## CrSbF6 in R-3, no. 148
r2SCAN meta-GGA results
remark: doubtful: it relaxed to a cell whose proportions differ from the given one's by over 8%
lowest zone-centre optic mode frequency (negative when imaginary): 114.8 1/cm

## scandium aluminum nitride (ScAl4N5) in I-4m2, no. 119, uniaxially strained by -1.5% along [100]
r2SCAN meta-GGA results
elastic strain energy: 2.460 meV per atom
stress along the uniaxial loading direction (positive for tension): -4.566 GPa

## FeNiCu2 in P4mm
TM results
DOS within ~0.2 eV of EF: 0.636 states/eV per atom
average Fermi velocity: 4.221 10⁵ m/s
spin polarisation in the vicinity of the Fermi level: -49.85 %
max. atomic spin moment ms: 2.694 Bohr magnetons

## In4HgSeTe2 in P2/m, no. 10, external pressure of 2 GPa
r2SCAN meta-GGA results
remark: without LO-TO splitting
highest-frequency Γ mode without LO–TO splitting: 133 1/cm

## SnGeS4 in I-4, no. 82
sX-LDA results
remark: doubtful: it relaxed to a cell whose proportions differ from the given one's by over 8%
average electron effective mass: 0.31 m0

## CsHF in C2/m, no. 12
r2SCAN meta-GGA results
remark: doubtful; without LO-TO splitting
highest-frequency Γ mode without LO–TO splitting: 4235 1/cm

## In2AlGaSbAs3 in Cm, no. 8
SCAN+rVV10 results
volume: 26.7 Å3/atom

## Al3PAsSb in C222, no. 21, uniaxially strained by -1% along [010]
r2SCAN+rVV10 results
theoretical smallest valence-to-conduction band gap at the same k-point: 1.401 eV

## AgAu2TeSe3I in Cm, no. 8
r2SCAN meta-GGA results
unit-cell parameter a: 9.935 Å
lattice parameter b: 8.452 Å
lattice parameter c: 5.636 Å
crystal density: 7.046 g/cm3
mean nearest-neighbour distance: 2.555 Å
conventional unit cell angle β: 98.47 deg

## Zr4C2SbP in P-6m2, no. 187
r2SCAN meta-GGA results
phonon-limited in-plane resistivity ρab at 300 K: 65.75 μΩ-cm
300 K lattice-scattering resistivity along c: 585.4 μΩ-cm
EPC constant λ: 0.914
electronic mean free path ℓ at 300 K: 2.460 nm

## Ta3WCo2 in Fmm2, -0.75% biaxial strain in the (001) plane
r2SCAN+rVV10 results
volume: 14.7 Å3/atom

## Ba2CaZn3O3S3 in R3, no. 146, (0001) in-plane biaxial strain of -4.5%
r2SCAN meta-GGA results
remark: without LO-TO splitting
highest-frequency Γ mode without LO–TO splitting: 559 1/cm

## Cu3AsSe4 in P-43m, no. 215, external pressure of 1.5 GPa
DFT (PBEsol) results
remark: without LO-TO splitting
highest-frequency Γ mode without LO–TO splitting: 228 1/cm

## BaSr2SnC in P4/mmm
DFT (PBEsol) results
in-plane ρ0 × λ (⊥ c): 27.16 10⁻¹⁶ Ω m²
ρλ figure of merit for c-axis transport: 9.463 10⁻¹⁶ Ω m²
VRH Poisson's ratio: 0.242
longitudinal wave speed cL in a polycrystal: 3.565 km/s
aggregate shear-wave velocity VS: 2.080 km/s
Debye temperature (elastic): 219.8 K

## In2Al2SbAs3 in P-4m2, -1.5% uniaxial strain along [001]
DFT (PBEsol) results
volume: 26.6 Å3/atom

## TaCu2In in Fm-3m, +2% biaxial strain in the (110) plane
DFT (PBEsol) results
theoretical band-gap energy: 0.00 eV

## manganese aluminum germanide (Mn2AlGe) in I4mm, no. 107, uniaxially strained by +2% along [110]
DFT (PBEsol) results
lowest zone-centre optic mode frequency (negative when imaginary): 106.8 1/cm

## Ba4SeTe3 in Pmmm, no. 47, (001) in-plane biaxial strain of -2.4%
r2SCAN meta-GGA results
static dielectric constant ε0: 12.0

## beryllium lead sulfide (BePb3S4) in C2/m, no. 12
HSE06 hybrid DFT results
theoretical smallest valence-to-conduction band gap at the same k-point: 2.303 eV
directionally averaged hole effective mass (harmonic mean): 0.430 m0
arithmetic mean of the Voigt and Reuss shear moduli: 15.78 GPa
isotropic Young's modulus in the Voigt–Reuss–Hill (VRH) scheme: 39.37 GPa
VRH Poisson's ratio: 0.247
longitudinal wave speed cL in a polycrystal: 2.809 km/s

## YRh3Sn2 in P6mm
DFT (PBEsol) results
formation energy from the elements: -0.69 eV atom⁻¹

## francium rubidium silver phosphide (FrRb2Ag3P2) in R-3m, no. 166
r2SCAN meta-GGA results
remark: doubtful
directionally averaged hole effective mass (harmonic mean): 0.892 m0

## Ga5N4Sb in Cm
MACE-MPA-0 (machine-learned potential) results
formation energy from the elements: -0.18 eV atom⁻¹

## magnesium cadmium zinc selenide (MgCdZnSe3) in P1, no. 1
WC results
remark: doubtful: it includes the strain energy of another functional's geometry
energy of mixing ΔE_mix (reference states: Mg2ZnSe3 and Cd2ZnSe3, both in space group Cc): 0.253 meV per atom

## Li2InAlSeS3 in Cm, no. 8
r2SCAN meta-GGA results
average electron effective mass: 0.28 m0

## NbMo2 in Cmcm
DFT (PBEsol) results
formation energy from the elements: -0.11 eV atom⁻¹

## Si7C in P-4m2, -1.6% biaxial strain in the (110) plane
DFT (PBEsol) results
volume: 16.9 Å3/atom

## Hf2NbSe2Te4 in P3m1, no. 156
HSE06+D3(BJ) results
DOS within ~0.2 eV of EF: 0.330 states/eV per atom
arithmetic mean of the Voigt and Reuss shear moduli: 36.45 GPa
isotropic Young's modulus in the Voigt–Reuss–Hill (VRH) scheme: 85.41 GPa
elastic modulus C11: 119.4 GPa
elastic modulus C12: 19.86 GPa
elastic modulus C13: 13.54 GPa

## Nb3Pd2 intermetallic in I4/mmm, no. 139, +3% biaxial strain parallel to (001), zero out-of-plane strain
r2SCAN-L results
DOS within ~0.2 eV of EF: 0.891 states/eV per atom

## Zr3SeS5 in R3
rVV10 results
volume: 23.6 Å3/atom

## TaWMo2 in C2/m
DFT (PBEsol) results
lowest zone-centre optic mode frequency (negative when imaginary): 133.5 1/cm
EPC constant λ: 0.207
electronic mean free path ℓ at 300 K: 23.21 nm

## calcium tantalum vanadium oxide (CaTaVO6) in Cm, no. 8
AM05+U results
volume: 16.4 Å3/atom

## plumbic oxide (PbO2) in C2/m, no. 12, external pressure of 3 GPa
DFT (PBEsol) results
DOS within ~0.2 eV of EF: 0.121 states/eV per atom